Compound	Symmetry	Theory	Volume [Å³ per atom]
zinc-blende GaSb	F-43m	PBEsol	28.6